Compound	Space group	Functional	Remark	Harmonic mean of the directional hole effective masses [mₑ]	experiment
HgSe (mercuric selenide)	P3<sub>2</sub>21	hybrid DFT (HSE06)	doubtful: two programs disagree under PBEsol	4.289	HgSe (zinc blende, F-43m): hole mass 0.78 m_e
Pb2BiInS5	Cmc21	DFT (PBEsol)	-	0.446	-